Simulation summary

[r2SCAN] HfRh5As in P4/mmm (remark: metallic, and in good metals electrons carry most of the heat): B/G ratio = 2.21, longitudinal speed of sound = 5.47 km s⁻¹, sound velocity v_T (shear mode) = 2.91 km s⁻¹, average speed of sound = 3.25 km s⁻¹, Debye temperature (Θ_D) = 390 K, minimum lattice thermal conductivity κ_min = 1.0 W/(m·K)
[r2SCAN] NiCu3Al4 in P4/mmm (remark: metallic, and in good metals electrons carry most of the heat): B/G ratio = 2.79, longitudinal speed of sound = 6.08 km s⁻¹, sound velocity v_T (shear mode) = 3.00 km s⁻¹, average speed of sound = 3.36 km s⁻¹, Debye temperature (Θ_D) = 431 K, minimum lattice thermal conductivity κ_min = 1.2 W/(m·K)
[r2SCAN] SrMg9Cu3 in C2/m (remark: metallic, and in good metals electrons carry most of the heat): B/G ratio = 1.99, longitudinal speed of sound = 4.99 km s⁻¹, sound velocity v_T (shear mode) = 2.74 km s⁻¹, average speed of sound = 3.05 km s⁻¹, Debye temperature (Θ_D) = 331 K, minimum lattice thermal conductivity κ_min = 0.77 W/(m·K)
[r²SCAN+U] CaV3O8 in C2/m: B/G ratio = 1.71, longitudinal speed of sound = 6.09 km s⁻¹, sound velocity v_T (shear mode) = 3.49 km s⁻¹, average speed of sound = 3.88 km s⁻¹, Debye temperature (Θ_D) = 488 K, minimum lattice thermal conductivity κ_min = 1.3 W/(m·K)
[r²SCAN+U] BiMnO(AsO4) in P-1: B/G ratio = 1.95, longitudinal speed of sound = 4.07 km s⁻¹, sound velocity v_T (shear mode) = 2.24 km s⁻¹, average speed of sound = 2.50 km s⁻¹, Debye temperature (Θ_D) = 309 K, minimum lattice thermal conductivity κ_min = 0.82 W/(m·K)
[r2SCAN] TaPd2Pt4 in C2/m (remark: metallic, and in good metals electrons carry most of the heat): B/G ratio = 3.01, longitudinal speed of sound = 4.48 km s⁻¹, sound velocity v_T (shear mode) = 2.15 km s⁻¹, average speed of sound = 2.42 km s⁻¹, Debye temperature (Θ_D) = 290 K, minimum lattice thermal conductivity κ_min = 0.79 W/(m·K)
[r2SCAN] La2Ni3Si6 in Cmmm (remark: metallic, and in good metals electrons carry most of the heat): B/G ratio = 1.51, longitudinal speed of sound = 6.45 km s⁻¹, sound velocity v_T (shear mode) = 3.82 km s⁻¹, average speed of sound = 4.24 km s⁻¹, Debye temperature (Θ_D) = 495 K, minimum lattice thermal conductivity κ_min = 1.2 W/(m·K)
[r²SCAN+rVV10] AgAlSnTe4 in I-4: B/G ratio = 2.00, longitudinal speed of sound = 3.03 km s⁻¹, sound velocity v_T (shear mode) = 1.66 km s⁻¹, average speed of sound = 1.85 km s⁻¹, Debye temperature (Θ_D) = 172 K, minimum lattice thermal conductivity κ_min = 0.34 W/(m·K)